Ge vacancy near the SiO2/relaxed Si0.25Ge0.75(001) interface, 4.7 Å from interface 2 on the Si0.25Ge0.75 side, at a site with 3 Ge and 1 Si nearest neighbours | TASK (remark: one site in one model; includes a wider rearrangement of the stack; not converged with the cell's size; a broken-symmetry spin state; the same calculation in HSE06 missed its lab check) | transition level above valence band of Si0.25Ge0.75 (-1/-2) 0.58 eV